DFT results

According to PBE0, a sheet of C has a work function φ of 4.30 eV.

According to revPBE, Zn_Mg⁰ in Mg₄ZnSe₅ [I4/m, no. 87] (cell size N_atoms = 30) has a calculated largest energy gap near the Fermi level of 0.928 eV and a calculated highest occupied to lowest unoccupied eigenvalue gap of 0.928 eV.

At the PBEsol level, the (11-20) surface of InGaZnO₄ [R3m, no. 160] (film 8.2 angstroms in thickness) shows a valence band maximum below the vacuum level of 5.99 eV.

According to PBE, TaNb₂Si₉C₁₂ [P31m, no. 157] has a near-Fermi-level density of states (DOS, window half-width ≈ 0.4 eV) of 0.304 states/eV per atom and an alloy formation enthalpy from the P3m1 parent compounds TaSi₃C₄ and NbSi₃C₄ of 0.283 meV/atom.